Calculations on orthorhombic MgPd$_{5}$Si$_{2}$ (space group Immm) with r2SCAN meta-GGA yield a Pd-4d N(E$_{F}$) per eV per Pd atom of 0.20 and a Si-3p N(E$_{F}$) per eV per Si atom of 0.41.
Calculations on NbRh3Zn2 (space group P4/mmm) with r2SCAN meta-GGA yield a (ρλ)_max (worst transport axis) of 28.7 ×10⁻¹⁶ Ω m².
Calculations on orthorhombic La$_{2}$AgGa$_{3}$ (space group Fmmm) with r2SCAN meta-GGA yield an average Bader volume of La of 23.9 Å^3, an average Bader volume of Ag of 25.1 Å^3 and an average Bader volume of Ga of 24.1 Å^3.
Calculations on LaSb3Se6 (space group P21/m) with r2SCAN+rVV10 yield a hydrostatic pressure coefficient of the energy gap of -2.1 meV/GPa, a theoretical change in band gap per unit volumetric strain of 0.06 eV, a theoretical derivative of the smallest direct gap with respect to ln V of -1.42 eV and a bulk modulus (K) of 28.7 GPa.
Calculations on monoclinic Ca$_{3}$Ru$_{2}$Ge$_{4}$ (space group C2/m) with r2SCAN meta-GGA yield a minimum Ru–Ge interatomic distance of 2.40 Å and a minimum Ca–Ge interatomic distance of 3.04 Å.
Calculations on tetragonal Ca$_{3}$Ni$_{4}$B$_{4}$N$_{3}$ (space group I4/mmm) with r2SCAN meta-GGA yield a bulk modulus B of 152 GPa.
Calculations on tetragonal VWFe$_{2}$ (space group P4/mmm) with r2SCAN meta-GGA yield a real part of the dielectric constant at a wavelength of 633 nm of -3.9 and an ε$_{2}$ at 633 nm of 20.
Calculations on hexagonal Ag$_{3}$Ni$_{2}$O$_{4}$ (space group P6$_{3}$/mmc) with r2SCAN meta-GGA yield a volume-specific absorption cross-section σ$_{abs}$/V of a small sphere in H₂O (400–700 nm) of 18 μm²/μm³ and a volume-specific absorption cross-section σ$_{abs}$/V of a small sphere in H₂O (700–1350 nm) of 12 μm²/μm³.
With r2SCAN meta-GGA, we obtain for orthorhombic ZnPd$_{2}$AuO$_{6}$ (space group Cmmm) a d(log moment)/d(log volume) of 0.19 and a bulk modulus (K) of 193 GPa.
With r2SCAN meta-GGA, we obtain for EuSnTeO6 (space group P312) a mean atomic volume of 14.4 Å^3/atom.
With r2SCAN+rVV10, we obtain for tetragonal LaSbTe (space group P4/nmm) an average interband contribution to Im(ε) in the 800–2500 nm range of 8.9.
With r2SCAN meta-GGA, we obtain for YTiAl4 (space group F-43m) an on-site magnetic moment m_Y of 0.04 Bohr magnetons, an on-site magnetic moment m_Ti of 1.03 Bohr magnetons and an on-site magnetic moment m_Al of -0.05 Bohr magnetons.
With r2SCAN meta-GGA, we obtain for LaCu2Au4 (space group I4/mmm) an ε$_{2}$ at 3 eV excluding the intraband (Drude) term of 9.3 and an ε$_{2}$ at 5 eV excluding the intraband (Drude) term of 7.2.
Calculations on triclinic SrGaS$_{3}$ (space group P-1) with r2SCAN meta-GGA yield a CBM effective mass of 0.96 m₀.
With r2SCAN+rVV10, we obtain for monoclinic LiTl$_{3}$Te$_{2}$Se$_{6}$ (space group C2/m) an avg. Bader charge (Li) of 0.90 e, an avg. Bader charge (Tl) of 0.54 e, an avg. Bader charge (Te) of 0.88 e and an avg. Bader charge (Se) of -0.71 e.
With r2SCAN meta-GGA, we obtain for orthorhombic La$_{2}$Pd$_{3}$Si$_{3}$ (space group Pmmn) an electronic DOS at the Fermi energy of 0.57 per eV per atom.
With r2SCAN meta-GGA, we obtain for Zr4AlC2P (space group P-6m2) an unscreened Drude plasma energy of 3.64 eV, a lowest principal unscreened plasma frequency of 1.41 eV, a lowest volume plasmon energy E$_{p}$ of 18.50 eV, an α$_{s}$ (opaque sample) of 51 %, a light transmittance τ$_{v}$ of a 10 nm layer of 28 % and a hyperbolic bandwidth of 0.00 eV.
With r2SCAN+U, we obtain for monoclinic Ca$_{4}$MgNi$_{3}$Si$_{8}$O$_{24}$ (space group C2) an E$_{f}$ of -2.98 eV per atom.
With r2SCAN meta-GGA, we obtain for tetragonal Ni$_{7}$GaBi$_{2}$As$_{2}$ (space group I4/mmm) a lightness (L*) of 84, an a* coordinate in CIELAB color space of -1, a colour coordinate b* of 4 and a C* of 4.
Calculations on tetragonal CaZrMn$_{4}$Si$_{4}$ (space group P4/mmm) with r2SCAN meta-GGA yield an occupation n_4d per Zr atom of 3.1, a zirconium 4d band centre (filled states only, Fermi level at zero) of -2.33 eV, an occupation n_3d per Mn atom of 5.9, a manganese 3d band centre (filled states only, Fermi level at zero) of -2.17 eV, an occupation n_3p per Si atom of 3.2 and a silicon 3p band centre (filled states only, Fermi level at zero) of -3.38 eV.
Calculations on Ag2NiScF7 (space group Imm2) with r2SCAN+U yield a hydrostatic pressure coefficient of the energy gap of -34.8 meV/GPa, a theoretical change in band gap per unit volumetric strain of 2.46 eV, a theoretical derivative of the smallest direct gap with respect to ln V of 2.11 eV, a d(log moment)/d(log volume) of 0.00 and a bulk modulus (K) of 70.6 GPa.
Calculations on ZnAm6Si2S14 (space group P3) with r2SCAN meta-GGA yield an abs(m$_{spin}$) on Am (SOC) of 5.68 Bohr magnetons and a total spin magnetization with SOC of 35.04 μB per formula unit.
Calculations on orthorhombic Sr$_{2}$Cu$_{4}$Al$_{5}$ (space group Fmmm) with r2SCAN meta-GGA yield an E$_{f}$ of -0.24 eV per atom.
Calculations on tetragonal Y$_{3}$Co$_{2}$Pd (space group P4/mmm) with r2SCAN meta-GGA yield an Y-4d N(E$_{F}$) per eV per Y atom of 0.42, a Co-3d N(E$_{F}$) per eV per Co atom of 0.16 and a Pd-4d N(E$_{F}$) per eV per Pd atom of 0.079.